Sc4ZrO in C2/c, (40-1) surface / r²SCAN / surface energy: 1.5 J/m2
ilmenite-type ZnTiO3 / PBE0 (remark: without LO-TO splitting) / highest zone-center phonon frequency: 721 cm-1